{"compound": "cadmium oxide", "space_group": "No. 176", "system": "(10-10) surface plane, 12.3 Å thick layer", "method": "DFT-r2SCAN", "electron affinity χ [eV]": 4.84}